Simulation summary

Calculations on the (110) Hf₂NbCN₂ surface (I4mm) (d_slab = 4.5 Å) with PBEsol+DMFT yield a theoretical VBM–CBM gap of 0.00 eV. With HSE12s, we obtain for Ag₄Hg₂SiGeS₈ (Pm) a theoretical VBM–CBM gap of 1.70 eV. With HSE06, we obtain for the (112̄0) Y₄CuZn₂Ga surface (R3̄m) (d_slab = 7.4 Å) a theoretical VBM–CBM gap of 0.00 eV. With r²SCAN+D3(BJ)-ATM, we obtain for the (010) surface of SrCuInS3 (P21/m) (7.8 Å film) a theoretical VBM–CBM gap of 1.91 eV. With HSE06+D3, we obtain for an ultrathin sheet of Sb₂STe₂ (Pm) (1-layer) a theoretical VBM–CBM gap of 1.26 eV. With HSEsol, we obtain for TiV₅ (Cmmm) a theoretical VBM–CBM gap of 0.00 eV. With optB88-vdW, we obtain for greenockite (cadmium sulphide) a theoretical VBM–CBM gap of 1.14 eV. In experiments on CdS (P63mc), the band gap is 2.4 eV (295 K). With HISS+SOC, we obtain for the (100) LaAu₂GaSn surface (P4/nmm) (d_slab = 9.1 Å) a theoretical VBM–CBM gap of 0.00 eV. Calculations on the (110) Rb₃CoH₆ surface (Fm3̄m) (d_slab = 8.9 Å) with r2SCAN yield a theoretical VBM–CBM gap of 1.34 eV. With HSE06, we obtain for the (0001) MgSnP surface (R3̄m) (d_slab = 9.1 Å) a theoretical VBM–CBM gap of 0.76 eV. Calculations on the (010) surface of Ta2Se3 (P21/m) (10.1 Å film) with HSE12 yield a theoretical VBM–CBM gap of 0.69 eV. Calculations on the (001) YIrO₄ surface (P2₁/c) (d_slab = 7.2 Å) with HSE06 yield a theoretical VBM–CBM gap of 0.77 eV. With HSE06, we obtain for the (100) HfTaGe surface (I4/mmm) (d_slab = 7.7 Å) a theoretical VBM–CBM gap of 0.00 eV. Calculations on the (100) Nb₂S surface (C2/m) (d_slab = 20.4 Å) with r2SCAN yield a theoretical VBM–CBM gap of 0.00 eV. With rev-vdW-DF2, we obtain for InGa2S4 (Pm) a theoretical VBM–CBM gap of 0.00 eV. With HISS, we obtain for the (100) KHSe₃ surface (P1̄) (d_slab = 6.3 Å) a theoretical VBM–CBM gap of 2.37 eV. Calculations on the (100) V₄Pd surface (Fmmm) (d_slab = 9.2 Å) with HSE06 yield a theoretical VBM–CBM gap of 0.00 eV. Calculations on the (101) NbSiSb surface (P4/nmm) (d_slab = 9.9 Å) with HSE06 yield a theoretical VBM–CBM gap of 0.00 eV. With HISS, we obtain for the (010) surface of silicon (Si) (P2₁/m) (11.5 Å thick hydrogen-passivated film) a theoretical VBM–CBM gap of 2.30 eV. When bulk Si (diamond structure, Fd-3m) is measured, the band gap is 1.12 eV. With HSE06+D3(BJ), we obtain for W₂Mo₃S₆Se₄ (Cm) a theoretical VBM–CBM gap of 1.46 eV. Calculations on a film with its surfaces parallel to the (100) planes of Sr₂In₂O₅ (slab thickness of about 14 Å, indexed in the ordered cell, Sr atoms nearest the surface replaced with Ba) with r2SCAN yield a theoretical VBM–CBM gap of 1.96 eV. With HSE06, we obtain for the (010) surface of TaWN2 (Cmc21) (8.7 Å film) a theoretical VBM–CBM gap of 0.00 eV. Calculations on the (010) Hf₅C₄N surface (Immm) (d_slab = 6.9 Å) with HSE06 yield a theoretical VBM–CBM gap of 0.00 eV. Calculations on MgRhSb (F4̄3m) with HISS yield a theoretical VBM–CBM gap of 0.00 eV. With MS-PBEl, we obtain for Sc₃Ta₂NbC₆ (C2/m) a theoretical VBM–CBM gap of 0.00 eV. With HSE06, we obtain for the (101̄0) Cu₄Zn₃Al₂ surface (P3̄m1) (d_slab = 7.2 Å) a theoretical VBM–CBM gap of 0.00 eV. With HSE06, we obtain for Mg3Mn2SnBr18 (P-1) a theoretical VBM–CBM gap of 0.75 eV. With r2SCAN, we obtain for Mg₅Sn₂ (Ibam) a theoretical VBM–CBM gap of 0.00 eV. Calculations on the (110) Sc₅Sb₄S surface (I4/mmm) (d_slab = 11.4 Å) with PBEsol yield a theoretical VBM–CBM gap of 0.00 eV. With PBEsol, we obtain for the (110) Ti₃Te₄ surface (C2/m) (d_slab = 3.6 Å) a theoretical VBM–CBM gap of 0.00 eV. Calculations on germanium diphosphide (GeP₂) (Pa3̄) with HSE06 yield a theoretical VBM–CBM gap of 0.00 eV. With LDA, we obtain for an ultrathin sheet of Sn₃ZnO₄ (Amm2) (1-layer) a theoretical VBM–CBM gap of 2.49 eV.